First-principles data

[rev-vdW-DF2] MoO2Cl2 adsorbed on Pt(111), with a quarter layer of O in fcc hollows (2×2), coverage 0.94 per nm², intact (remark: not checked against measurements; a bond of the surface opens): E_slab+ads − E_slab − E_ads,free = -1.68 eV
[optB88-vdW//rev-vdW-DF2] CH2CHCHCH2* on O-precovered Rh(211), 5.6 O nm⁻², in-plane cell area 1.07 nm² (remark: the same calculation in rev-vdW-DF2 missed its lab check on clean surfaces; the layer rearranges into a higher form than its reference, and a lower one may exist; the search may have missed a lower arrangement of the layer): chemisorption or physisorption energy (negative if bound) = -2.20 eV, change in adsorption energy relative to the clean surface (positive = weaker binding) = 0.58 eV
[r2SCAN+rVV10//rev-vdW-DF2] SiH3Cl adsorbate on the NiSi(111) slab with mixed Ni–Si termination and a pre-existing Ni adlayer of 7.8 atoms/nm², in-plane cell area 1.16 nm² (remark: the same calculation in rev-vdW-DF2 missed its lab check on clean surfaces; an adsorbed state may be short-lived; it may split as it lands): chemisorption or physisorption energy (negative if bound) = -1.91 eV
[RPBE-D3//r2SCAN+rVV10] InMe3 adsorbed on α-cristobalite SiO2(101) with 4.9 NH2 per nm², coverage 0.61 per nm², intact (remark: not checked against measurements; the surface is metastable, as it has a lower form): E_slab+ads − E_slab − E_ads,free = -0.98 eV